Simulation summary

| formula | system | functional | remark | Gibbs energy of the product complex relative to the separated reactants (25 °C) [kJ/mol] |
|---|---|---|---|---|
| F⁻-induced scission of the Zr–O bond of Zr(OH)3-OSi(OH)3 (a model cluster for Zr silicate) in water | microsolvated by 3 extra waters, 1 mol/L etchant, metal binds the entering ligand first | r2SCAN-D4/SMD//B3LYP-D4 | this method missed its lab check; includes the metal's uptake of water; the metal may hold too few waters; forms with a further bridge, which can be much lower, were left out | -47.5 |
| the aqueous cleavage of the Hf-N bond of HfF3-NHHf(OH)3 (a cluster model of the oxidised surface of a nitride of Hf) by HF2⁻ | 3 further explicit waters, etchant at 1 mol/L, a path on which the metal first binds the new group | ωB97M-V/SMD//B3LYP-D4 | this method missed its lab check; includes the metal's uptake of water; the metal may hold too few waters; forms with a further bridge, which can be much lower, were left out | -336.9 |
| the aqueous cleavage of the Si-Si bond of SiH(SiH3)2-SiH3 (a cluster model of silicon) by OH⁻ | 1 further explicit water, etchant at 1 mol/L, associative path | ωB97M-V/SMD//B3LYP-D4 | this method missed its lab check; with so few waters the separated reactants lie too high, so the etchant seems too reactive | -70.9 |
| splitting of AlF2(H2O)-OAl(OH)2(H2O) (Al2O3 model cluster) at the Al–O bond by H2O2 (its O–O bond remaining unbroken) under aqueous conditions | microsolvated by 3 extra waters, 1 mol/L etchant, metal binds the entering ligand first | r2SCAN-D4/SMD//B3LYP-D4 | this method missed its lab check; includes the metal's uptake of water; the metal may hold too few waters; forms with a further bridge, which can be much lower, were left out | -15.9 |
| aqueous cleavage of the Si-O bond of Si(OH)-O at a corner of the cube Si8O12, whose other corners bear H (a cluster model of SiO2) by H3PO4 | 3 additional explicit H₂O, etchant at 1 mol L⁻¹, associative reaction path | LC-ωPBE-D3(BJ)/SMD//B3LYP-D4 | this method missed its lab check | 23.6 |
| HF-mediated Ga–Sb bond scission in the GaSb model cluster Ga(OH)2(H2O)-SbH2 in water | microsolvated by 3 extra waters, 1 mol/L etchant, metal binds the entering ligand first | ωB97M-V/SMD//B3LYP-D4 | this method missed its lab check; includes the metal's uptake of water; the metal may hold too few waters | -9.8 |
| aqueous-phase hydrolysis of the In-P linkage by water in the In(OH)2(H2O)-PH2 cluster representing InP | hydrolysis route, +1 explicit H2O, neat water | LC-ωPBE-D3(BJ)/SMD//B3LYP-D4 | this method missed its lab check; includes the metal's uptake of water; the metal may hold too few waters | 32.6 |
| aqueous-phase rupture of the Si–N linkage in Si(CH3)(NH2)2-NHSiH3, a cluster mimicking SiCN, by HF2⁻ in the presence of NH4⁺ | with 3 extra water molecules treated explicitly, 1 mol L⁻¹ preassembled etchant, via an associative pathway | PBE0-D3(BJ)/SMD//B3LYP-D4 | this method missed its lab check | -42.4 |